{"formula": "bare Ir(111)", "case": "surface Ir atom (bonded to 9 Ir, and to Cl and Hf of the adsorbate; 0.1 Å above the adsorbate-free surface's top heavy atom) beside intact adsorbed HfCl4, coverage 0.98 per nm²", "xc": "RPBE ΔSCF on r2SCAN+rVV10 geometries", "remark": "its lab check passed, but had no case like this", "binding energy of the Ir 4f7/2 photoemission line (zero at the Fermi level, calibrated using one measured line) [eV]": 60.51, "Ir 4f7/2 chemical shift referenced to the substrate's own Ir 4f7/2 line [eV]": -0.29}